Simulation summary

Within ωB97X-D3(BJ), the transition state of the gas-phase ligand exchange ZrH2F2 + SiH4 → ZrH3F + SiH3F (singlet path) is found to have a r_Zr–F (breaking bond) of 2.19 angstrom, a Mayer bond order for the Zr-F bond being cleaved of 0.34, a r_Si–H (breaking bond) of 1.68 angstrom, a Mayer bond order for the Si-H bond being cleaved of 0.53, a r(Zr–H) for the bond being formed of 1.98 angstrom and a BO_Mayer(Zr–H) of the forming bond of 0.41.